Simulation summary

| Compound | Symmetry | Method | Result |
|---|---|---|---|
| Tl2CrPuS4 | P2/m | r²SCAN | abs(m_spin) on Cr (SOC) 3.02 μB; abs(m_spin) on Pu (SOC) 4.39 μB; net μ_spin (SOC) 7.83 μB per formula unit |
| TlAlO2 | Fd-3m | r²SCAN | mean Bader atomic volume of thallium 27.3 Å^3; mean Bader atomic volume of aluminum 3.3 Å^3; mean Bader atomic volume of oxygen 16.7 Å^3 |
| Li4Mn3V(PO4)4 | Pm | r²SCAN+U | Nv at 300 K 5.8e+20 cm^-3; separation of the two highest valence bands in the VBM spin channel 0.03 eV; splitting between the highest spin-up and highest spin-down valence states 1.65 eV |
| Y3P | Pnma | r²SCAN+rVV10 | average Y Bader charge 0.74 e; average P Bader charge -2.21 e |
| KBiCrCl6 | C2/c | r²SCAN+U+rVV10 | Vzz at the K nucleus -0.61 ×10²¹ V/m²; K-site field-gradient asymmetry parameter 0.32; magnitude of the K quadrupole coupling constant 0.890 MHz; highest NQR transition frequency for K 0.453 MHz; Vzz at the Bi nucleus 11.5 ×10²¹ V/m²; Bi-site field-gradient asymmetry parameter 0.08 |
| La4Sb2AsSe | P2/m | r²SCAN+rVV10 | mean Bader atomic volume of lanthanum 23.9 Å^3; mean Bader atomic volume of antimony 43.0 Å^3; mean Bader atomic volume of arsenic 36.9 Å^3; mean Bader atomic volume of selenium 35.1 Å^3 |
| Y2Sc | Cm | r²SCAN | density of states at the Fermi level 0.86 per eV per atom |
| CuU3O10 | P-1 | r²SCAN+U | Néel temperature TN 9.3 K; mean-field ordering temperature 19 K; Curie-Weiss temperature θCW 7.2 K; total magnon bandwidth W_mag 16 meV; spin-wave velocity vsw (maximum) 5.2 km s⁻¹; smallest spin wave velocity 0.32 km s⁻¹ |
| HfTiNbAu | P4mm | r²SCAN | electron occupation of the 5d subshell per gold atom 9.5; occupied Au 5d band centre relative to EF -5.45 eV |
| Ca2AuN | R-3m | HSE | calculated Eg 1.34 eV |
| PtGeSe3 | C2/m | r²SCAN+rVV10 | valence-band separation Ev1 − Ev2 0.54 eV |
| BaAgAu2Zn2 | P-3m1 | r²SCAN | Ba-5d N(EF) per eV per Ba atom 0.40; Ag-4d N(EF) per eV per Ag atom 0.029; Au-5d N(EF) per eV per Au atom 0.048; Zn-3d N(EF) per eV per Zn atom 0.003 |
| Y2Rh3Ir2B4 | Fmmm | r²SCAN | compression modulus 209 GPa |
| Rb2BaHg2Se4 | C2/m | r²SCAN+rVV10 | average Rb Bader charge 0.81 e; average Ba Bader charge 1.42 e; average Hg Bader charge 0.30 e; average Se Bader charge -0.91 e |
| Rb2OsF8 | Imm2 | r²SCAN+SOC | spin splitting ΔEVB 4 meV; SOC-induced conduction-band spin splitting 13 meV; coefficient α of the linear-in-k spin splitting in the conduction band 0.08 eV Å |
| Cu2TiSb | P4/mmm | r²SCAN | C_abs/V of a small sphere in water (400–700 nm) 12 μm²/μm³; C_abs/V of a small sphere in water (700–1350 nm) 6.0 μm²/μm³ |